Computed values

Compound & System & Method & Remark & Result \\
\hline
gaseous AlFI2 & 10 Pa in 100 Pa N2 & unimolecular rate theory on ωB97M-V//PBE0-D3(BJ) & this method missed its lab check on main-group rates & log10 of an upper bound on the total one-step unimolecular decomposition rate in s⁻¹ (100 °C) -31.3; log10 of an upper bound on the total one-step unimolecular decomposition rate in s⁻¹ (200 °C) -22.1; log10 of an upper bound on the total one-step unimolecular decomposition rate in s⁻¹ (300 °C) -16.2; log10 of an upper bound on the total one-step unimolecular decomposition rate in s⁻¹ (400 °C) -12.1 \\
gaseous IrF5 & 10 Pa in 100 Pa N2 & unimolecular rate theory on CCSD(T)//PBE0-D3(BJ) & the same calculation in ωB97M-V missed its lab check on main-group rates & log10 of an upper bound on the total one-step unimolecular decomposition rate in s⁻¹ (100 °C) -7.1; log10 of an upper bound on the total one-step unimolecular decomposition rate in s⁻¹ (200 °C) -2.7; log10 of an upper bound on the total one-step unimolecular decomposition rate in s⁻¹ (300 °C) -0.1; log10 of an upper bound on the total one-step unimolecular decomposition rate in s⁻¹ (400 °C) 1.7; temperature at which an upper bound on the total one-step unimolecular decomposition rate reaches 0.01 s⁻¹ 225 °C \\
gaseous CH3C(CH3)NC(CH3)O & 10 Pa in 100 Pa N2 & unimolecular rate theory on r2SCAN-D4//PBE0-D3(BJ) & the same calculation in ωB97M-V missed its lab check on main-group rates; faster routes may be missing & log10 of an upper bound on the total one-step unimolecular decomposition rate in s⁻¹ (100 °C) -17.7; log10 of an upper bound on the total one-step unimolecular decomposition rate in s⁻¹ (200 °C) -9.9; log10 of an upper bound on the total one-step unimolecular decomposition rate in s⁻¹ (300 °C) -4.8; log10 of an upper bound on the total one-step unimolecular decomposition rate in s⁻¹ (400 °C) -1.2; temperature at which an upper bound on the total one-step unimolecular decomposition rate reaches 0.01 s⁻¹ 375 °C \\
gaseous Al(hfac)Cl2 & 10 Pa in 100 Pa of N2, hfac: hexafluoroacetylacetonate & unimolecular rate theory on ωB97M(2)//PBE0-D3(BJ) & the same calculation in ωB97M-V missed its lab check on main-group rates; faster routes may be missing & log10 of an upper bound on the total one-step unimolecular decomposition rate in s⁻¹ (100 °C) -35.5; log10 of an upper bound on the total one-step unimolecular decomposition rate in s⁻¹ (200 °C) -23.6; log10 of an upper bound on the total one-step unimolecular decomposition rate in s⁻¹ (300 °C) -15.9; log10 of an upper bound on the total one-step unimolecular decomposition rate in s⁻¹ (400 °C) -10.5; temperature at which an upper bound on the total one-step unimolecular decomposition rate reaches 0.01 s⁻¹ 655 °C \\